Calculated properties

CaGe2O5 [Pbam] by r2SCAN => formation energy -2.29 eV/atom
ScInTe3 [R3m, #160] by r2SCAN => magnetic moment 0.00 μB/atom
hematite (Fe2O3) by r2SCAN => density 5.32 g/cm³, energy above competing phases -80 meV/atom, cohesive energy 5.26 eV/atom [expt.: density = 5.3 g/cm³ (haematite, specific gravity), cohesive energy = 4.9479 eV per atom (hexagonal, 0 K)]
MgAl2SiN4 [I-42m] by AFQMC on cohesion (with the RPA's size correction) => cohesive energy by AFQMC 5.56 eV per atom, share of the cohesive energy that comes from correlation 36 %
Mn2Fe5Al [P4/mmm, #123], double counting: fixed, bands: pbesol, kelvin: 600 by PBEsol+DMFT at 600 K with a fixed double counting, paramagnetic => paramagnet's gap by DMFT 0.0 eV, paramagnet's largest lasting local moment along one axis by DMFT 2.76 μB, largest instantaneous local moment along one axis by DMFT 3.12 μB
(102) Ga2SiS surface [I-42d, #122] by r2SCAN => surface energy 0.82 J/m2
Ni5(PO4)4 [P-1, #2] by r2SCAN+U => volume 11.4 Å³/atom
Ge3Te4 [R-3m], (01-15) surface by r2SCAN+rVV10 => surface energy 0.36 J/m2
ordered Ga0.5Al0.5Sb [I-42d, #122] by r2SCAN+rVV10 => bulk modulus 57 GPa
AgCuS [Cmcm, #63] by r2SCAN+rVV10 => density 6.35 g/cm³, energy above competing phases 35 meV/atom, cohesive energy 3.62 eV/atom [expt.: density = 6.26 g/cm³ (stromeyerite)]
dittmarite-type KMgPO4·H2O by r2SCAN+rVV10 => calculated band gap 5.88 eV
Al2(PO4)(OH)3 [C2/m] by diffusion Monte Carlo on cohesion (with LDA's fixed nodes, against r2SCAN) => correction by diffusion Monte Carlo to the cohesive energy 0.02 eV per atom